compound & symmetry & case & method & result \\
\hline
monoclinic LuS$_{2}$ & C2/m & - & MACE-MPA-0+D3(BJ) (machine-learned potential) & bulk modulus B 86 GPa \\
LaZnHfAs3 & P21/m & neutral As-on-Zn antisite, 24-atom cell, from the pure elements & MACE-MPA-0 (machine-learned potential) & formation enthalpy 1.50 eV \\